Na16Ba6N (Im-3m): calculated and measured properties

### Lattice constant a
| source | value | notes |
|---|---|---|
| r²SCAN | 12.43 Å | calculated |
| measured | 12.527 Å | 293 K |